Calculated properties

Fe₃Co₂Ni₇ in #115, +2.4% biaxial strain in the (001) plane by PBEsol => density of electronic states g(E) within roughly 0.4 eV on either side of the Fermi level 0.813 states/eV per atom, degree of spin polarisation around EF -51.84 %, largest single-site spin moment (m_max) 2.782 Bohr magnetons, strain-induced change in total energy 9.120 meV atom⁻¹, average of the two in-plane principal stresses (tension taken as positive) 5.558 GPa
MoW₃Te₈ in #6, -3.6% uniaxial strain along [100], other dimensions held by optB88-vdW => density of electronic states g(E) within roughly 0.4 eV on either side of the Fermi level 0.274 states/eV per atom